Computed values

Crystal & Space group & Case & Functional & Remark & Result \\
\hline
Cd5S2Se2Te & I-4m2 & - & HSE03 & - & calculated electronic band gap 1.17 eV \\
Ru$_{2}$NiCu & R$\bar{3}$m & - & revTPSS & doubtful: it includes the strain energy of another functional's geometry & formation energy 0.24 eV/atom \\
GeSc$_{2}$SeTe$_{3}$ & Imm2 & - & AM05 & doubtful: the gap is so narrow that the bands may be crossed or inverted & calculated E$_{g}$^dir 0.151 eV \\
Lu4Bi3P & Pm-3m & - & PET-MAD-S 1.6 (machine-learned potential) & without LO-TO splitting & highest optical phonon frequency at Γ 169 cm⁻¹ \\
rhombohedral LaAlO3 & R-3c & - & MACE-MPA-0 (machine-learned potential) & without LO-TO splitting & highest optical phonon frequency at Γ 716 cm⁻¹ \\
Sc$_{2}$AlN$_{3}$ & I4/mmm & - & WC & doubtful: it includes the strain energy of another functional's geometry & formation energy -1.98 eV/atom \\
ordered In$_{0.5}$Ga$_{0.5}$P$_{0.5}$As$_{0.5}$ & P3m1 & -3% axial strain in the [0001] direction & PET-OMat-S (machine-learned potential) & - & frequency of the lowest Γ-point optical mode (negative values denote imaginary frequencies) 47.52 cm⁻¹ \\
InAl$_{2}$N$_{3}$ & Cc & biaxially strained by -0.75% in the (001) plane & PBEsol & - & longest In–neighbour distance in the first coordination sphere 2.158 angstrom; out-of-plane strain normal to (001) 0.490 % \\